When wolframite-type GaTaO4 (011) [P2/c, #13] is calculated with r2SCAN meta-GGA, the surface formation energy is 1.16 J/m2.

When the (100) surface of sulvanite-type Cu3VTe4 [P-43m] is calculated with r2SCAN+rVV10, the surface formation energy is 0.58 J/m2.

When Ba2ZnTeO6 (111) [Fm-3m, #225] is calculated with r2SCAN meta-GGA, the surface formation energy is 0.96 J/m2.

When Mg3MnNi8 (10-11) [R3m, #160] is calculated with r2SCAN meta-GGA, the surface formation energy is 1.83 J/m2.

When Nd2Rh3Al9 (310) [Cmcm, #63] is calculated with DFT (PBEsol), the surface formation energy is 1.72 J/m2.

We ran r2SCAN meta-GGA on ZrTa5C6 (131) [C2/m, #12] and found that its surface formation energy is 1.73 J/m2.

We ran r2SCAN+rVV10 on SrPdPtAs2 (302) [P21/c, #14] and found that its surface formation energy is 0.92 J/m2.

We ran r2SCAN+rVV10 on CdZnTeS (11-20) [R3m, #160] and found that its surface formation energy is 0.47 J/m2.

We ran r2SCAN meta-GGA on ZnInGaSe4 (110) [I-4, #82] (remark: may be polar) and found that its surface formation energy is 0.57 J/m2.

We ran r2SCAN meta-GGA on CaMg4Au2 (211) [P42/mnm, #136] and found that its surface formation energy is 0.83 J/m2.

We ran r2SCAN meta-GGA on the (21-32) surface of Zr5Sn3N [P63/mcm] and found that its surface formation energy is 1.63 J/m2.

We ran DFT (PBEsol) on Ti4Cd3 (001) [I4/mmm, #139] and found that its surface formation energy is 1.49 J/m2.